{"formula": "TiPd3In(100) slab", "sg": "C2/c, #15", "xc": "r2SCAN", "r2SCAN molecular adsorption energy of H2O [eV]": -1.02}
{"formula": "Ti2Ge", "sg": "P-62m", "case": "(11-21) surface", "xc": "r2SCAN", "r2SCAN molecular adsorption energy of H2O [eV]": -1.23}
{"formula": "Y2BiO(001) slab", "sg": "P4/nmm, #129", "xc": "r2SCAN", "r2SCAN molecular adsorption energy of H2O [eV]": -0.82}
{"formula": "TiNb2C2(10-1) slab", "sg": "C2/c, #15", "xc": "r2SCAN", "r2SCAN molecular adsorption energy of H2O [eV]": -1.01}
{"formula": "BeGeSb2(110) slab", "sg": "I-42d, #122", "xc": "r2SCAN", "r2SCAN molecular adsorption energy of H2O [eV]": -1.10}
{"formula": "Sc3Co2Ga9(001) slab", "sg": "Immm, #71", "xc": "r2SCAN", "r2SCAN molecular adsorption energy of H2O [eV]": -0.96}
{"formula": "uranium antimonide(110) slab", "sg": "Pm-3m, #221", "xc": "r2SCAN", "r2SCAN molecular adsorption energy of H2O [eV]": -0.88}
{"formula": "Cu3Au-type MnNi3(111) slab", "xc": "r2SCAN", "r2SCAN molecular adsorption energy of H2O [eV]": -0.48}
{"formula": "lautite (CuAsS)", "case": "(100) facet", "xc": "r2SCAN", "r2SCAN molecular adsorption energy of H2O [eV]": -0.60}
{"formula": "LiTmCu4", "sg": "F-43m", "case": "(100) surface", "xc": "r2SCAN", "r2SCAN molecular adsorption energy of H2O [eV]": -1.03}
{"formula": "HfSn2(11-21) slab", "sg": "P6_222, #180", "xc": "r2SCAN", "r2SCAN molecular adsorption energy of H2O [eV]": -1.05}
{"formula": "β-tungsten(100) slab", "xc": "r2SCAN", "r2SCAN molecular adsorption energy of H2O [eV]": -1.01}